DFT results

## KNa2Cu3Sb2 (R-3m), temperature: 600, bands: hse06, doping: 20
Boltzmann transport at a constant relaxation time (r²SCAN's bands fitted to HSE06's, with spin-orbit coupling) results
Seebeck coefficient with 10²⁰ holes per cm³ at 600 K from the bands alone: 127 μV/K
conductivity mass with 10²⁰ holes per cm³ at 600 K: 0.62 mₑ
complexity factor with 10²⁰ holes per cm³ at 600 K: 0.8
peak power factor with holes at 600 K for 10 fs: 8.4 μW/(cm K²)
peak power factor with holes at 600 K for 10 fs along the best axis: 23.6 μW/(cm K²)
ratio of the best axis's peak power factor with holes at 600 K to the worst axis's at that doping: 1.8

## Li₄CaSb₂ (P6₃/mmc), temperature: 600, bands: hse06, doping: 20
Boltzmann transport at a constant relaxation time (r²SCAN's bands fitted to HSE06's, with spin-orbit coupling) results
Seebeck coefficient with 10²⁰ holes per cm³ at 600 K from the bands alone: 166 μV/K
conductivity mass with 10²⁰ holes per cm³ at 600 K: 0.49 mₑ
complexity factor with 10²⁰ holes per cm³ at 600 K: 2.0
peak power factor with holes at 600 K for 10 fs: 35.5 μW/(cm K²)
peak power factor with holes at 600 K for 10 fs along the best axis: 87.7 μW/(cm K²)
ratio of the best axis's peak power factor with holes at 600 K to the worst axis's at that doping: 7.4

## lead monotelluride (P6₃/mmc), temperature: 600, bands: hse06, doping: 20
Boltzmann transport at a constant relaxation time (r²SCAN's bands fitted to HSE06's, with spin-orbit coupling) results
Seebeck coefficient with 10²⁰ holes per cm³ at 600 K from the bands alone: 195 μV/K
conductivity mass with 10²⁰ holes per cm³ at 600 K: 0.48 mₑ
complexity factor with 10²⁰ holes per cm³ at 600 K: 3.7
peak power factor with holes at 600 K for 10 fs: 30.7 μW/(cm K²)
peak power factor with holes at 600 K for 10 fs along the best axis: 43.6 μW/(cm K²)
ratio of the best axis's peak power factor with holes at 600 K to the worst axis's at that doping: 1.8